Calculated properties

crystal, case, theory, remark, formation energy with the Fermi level at midgap [eV], "energetically most favorable charge state, Fermi level halfway between VBM and CBM [e]", charge-state +1 formation energy (EF at the VB maximum) [eV], charge-state 0 formation energy (EF at the VB maximum) [eV], charge-state -1 formation energy (EF at the VB maximum) [eV], charge-state -2 formation energy (EF at the VB maximum) [eV]
zinc blende boron arsenide, "gold dopant on a boron site, with the pure elements as reservoirs", HSE06, not checked against measurements, 3.93, 0.00, 3.57, 3.93, 4.85, 6.39